First-principles data

rhombohedral ZnInPS [R3m, no. 160] | HSE06 | formation energy per atom: -0.59 eV atom⁻¹
trigonal Ti3MoAl2 [P-3m1, no. 164], neutral Mo antisite on the Al site, simulation box of 54 atoms | HSE06 | D(E) averaged from about 0.4 eV below to about 0.4 eV above E_F: 0.352 states/eV per atom
monoclinic Y4AgSeS2 [P2/m, no. 10], Te incorporated on the S sublattice (site 2 of 2), substituted fraction x = 1/8 | SevenNet-0 (machine-learned potential) | energy of substitution: 1.44 eV
rhombohedral CsCO3 [R-3c, no. 167] | PBEsol | Hill shear modulus: 3.48 GPa | E_Hill: 9.61 GPa | single-crystal elastic constant C11: 22.03 GPa | single-crystal elastic constant C12: 10.63 GPa | single-crystal elastic constant C13: 11.37 GPa | single-crystal elastic constant C33: 12.99 GPa
tetragonal Cu2Ge [P4/nmm, no. 129] | HSE06 | calculated band gap: 0.00 eV
chalcopyrite ZnSiP2 [I-42d, no. 122], Rh incorporated on the Si sublattice, x_Rh = 12.5% | optB88-vdW (remark: doubtful: the moment doesn't fit the electron count, so bands are partly filled on this k-mesh) | net spin magnetic moment per cell: 0.828 μ_B | largest atomic spin magnetic moment: 0.311 μ_B
rhombohedral K4Hf3TiS8 [R-3m, no. 166] | PET-MAD-S 1.6 (machine-learned potential) | elastic Debye temperature θ_D: 316.5 K
monoclinic Au2Ga5 [C2/c, no. 15], (001)-oriented surface, slab thickness = 4.9 Å | PBEsol+D3(BJ) (remark: doubtful) | D(E) averaged from about 0.2 eV below to about 0.2 eV above E_F: 0.409 states/eV per atom
orthorhombic YLu2Ni3In3 [Amm2, no. 38] | WC | D(E) averaged from about 0.4 eV below to about 0.4 eV above E_F: 0.681 states/eV per atom
V2SnO6 [P-31m], (11-20) surface, 4.9 Å film | r2SCAN | surface energy γ: 0.91 J m-2
triclinic LiO8 [P-1, no. 2], K incorporated on the Li sublattice, substituted fraction x = 1/4 | r²SCAN+D3(BJ) (remark: doubtful: the average over energy may be far from the value at the Fermi level itself, and can even change the other way) | D(E) averaged from about 0.4 eV below to about 0.4 eV above E_F: 0.287 states/eV per atom
Ni3GeTe2 [P63/mmc], sheet, 2 layers | LDA | vacuum work function: 4.51 eV
tetragonal Pd6CuGa [P4/mmm, no. 123], neutral C in an interstitial position, supercell size: 32 atoms, reference: pure elements | HSE06 (remark: doubtful: it includes the strain energy of another functional's geometry) | ΔE_f: 1.56 eV
Ba6PtS5 [C2/m], (010) surface, 13.4 Å film | HSE06 | electron affinity: 1.76 eV
Y3Si [Pnma] | r2SCAN | D(E) averaged from about 0.4 eV below to about 0.4 eV above E_F: 1.095 states/eV per atom
HfZr2Cr2N5 [C2/m], (100) surface, 10.4 Å film | PBEsol | D(E) averaged from about 0.2 eV below to about 0.2 eV above E_F: 0.436 states/eV per atom | spin polarization ratio near the Fermi energy: 24.28 %